a mean-field microkinetic model on r2SCAN+rVV10//rev-vdW-DF2 (worse than guessing on published processes) gives thermal atomic layer deposition of Rh on Rh(111) using [RhCl(CO)2]2 and HCHO (doses: 10 Pa for 2 s then 100 Pa for 10 s, with 5 s purges) (remark: this model missed its lab check; the model has no sink for the precursor's carbon, so any that stays limits growth; the slab's lower magnetic state isn't used; self-limited growth) a net GPC (Rh, 200 °C) of 6.5 atoms/nm².